DFT results

CaO$_{6}$SiTe (P312) / PET-MAD-S 1.6 (machine-learned potential) (remark: without LO-TO splitting) / highest Γ-point phonon frequency: 753 cm^-1
GeSiTa (C2/c) / r2SCAN+SOC / density of electronic states g(E) within roughly 0.2 eV on either side of the Fermi level: 0.259 states/eV per atom
Br$_{3}$CsK$_{2}$ (Immm), at p = 2 GPa / revM06 / computed direct band gap: 7.008 eV
CsS$_{2}$Y (P6$_{3}$/mmc) / PBEsol / lowest ω$_{opt}$(Γ) (< 0 if imaginary): 45.40 cm^-1 / mean κ$_{lat}$ (T = 300 K): 3.578 W/m·K / κ$_{ph}$(300 K) perpendicular to the c axis: 4.057 W/m·K / lattice contribution to the c-axis thermal conductivity at 300 K: 2.620 W/m·K / Tr(κ$_{L}$)/3 at 300 K with zero isotopic mass variance: 3.586 W/m·K
TaOsP (P-62m) / PET-MAD-S 1.6 (machine-learned potential) / V/N: 14.4 Å3/atom
AlBIn$_{2}$P$_{2}$Sb$_{2}$ (P1) / PET-OMat-S (machine-learned potential) / enthalpy of formation: -0.07 eV per atom
AgNO3 (R-3c), +4.5% shear strain between [0001] and [11-20] / r2SCAN / total energy per atom referenced to zero strain: 0.932 meV/atom / σ$_{shear}$: 0.507 GPa
VWCN (P3m1) / vdW-DF-cx / density of electronic states g(E) within roughly 0.2 eV on either side of the Fermi level: 0.221 states/eV per atom / mean Fermi velocity ⟨v$_{F}$⟩: 2.701 10⁵ m/s